formula; symmetry; method; result
trigonal BaCaNiF6; P-31c; r2SCAN+U; formation energy -3.53 eV per atom
triclinic RbSbSeS; P-1; r2SCAN+rVV10; "quadrupole coupling size (Sb) 313 MHz; highest NQR line (Sb) 86.7 MHz; field gradient Vzz (Se) 27.6 ×10²¹ V/m²; field gradient's asymmetry (Se) 0.92; field gradient Vzz (S) 12.6 ×10²¹ V/m²; field gradient's asymmetry (S) 0.76"
monoclinic Na2SrCdF6; P2_1/c; r²SCAN; "field gradient Vzz (Na) -1.04 ×10²¹ V/m²; field gradient's asymmetry (Na) 0.40; quadrupole coupling size (Na) 2.61 MHz; highest NQR line (Na) 1.34 MHz; field gradient Vzz (Sr) -7.75 ×10²¹ V/m²; field gradient's asymmetry (Sr) 0.89"
triclinic CaAgF6; P-1; r²SCAN; "energy above hull 37 meV/atom; cohesive energy 3.45 eV/atom; density 3.93 g/cm³"
orthorhombic LaPd2Al5; Immm; r²SCAN; bulk modulus 101 GPa
monoclinic Ca2CoF6; P2_1/c; r2SCAN+U; magnetisation 0.28 T
tetragonal Zr4TiN5; I4/m; r²SCAN; "states at the Fermi level per eV per atom of its element (Zr 4d) 0.45; states at the Fermi level per eV per atom of its element (Ti 3d) 1.25; states at the Fermi level per eV per atom of its element (N 2p) 0.11"
orthorhombic CaLaPt2In4; Amm2; r²SCAN; "reflectance (450 nm) 56 %; reflectance (550 nm) 51 %; reflectance (633 nm) 52 %; reflectance (650 nm) 53 %"